Computed values

TM gives C substituting for P in PdWP2 (P63/mmc) (1 in 16) (remark: doubtful: it includes the strain energy of another functional's geometry) a substitution energy of 1.95 eV.
DFT-HSE06 gives germanium replacing manganese in NiMnAc2O6 (C2/m, no. 12) (substituted fraction x = 1/4) a theoretical widest gap near the Fermi level of 2.704 eV, a theoretical gap between filled and empty levels of 2.704 eV, a net spin moment of the cell of 17 μB and a largest spin moment on one atom of 2.840 μB.
DFT-HSE06 gives antimony replacing selenium in Cd3SeTe2 (Cc, no. 9) (substituted fraction x = 1/6) (remark: doubtful) a net spin moment of the cell of 0.000 μB and a largest spin moment on one atom of 0.000 μB.
DFT-r2SCAN gives Al8Cu2Ni2WRu3 (Fmmm, no. 69) a density of states within about 0.4 eV of the Fermi level of 0.475 states/eV per atom.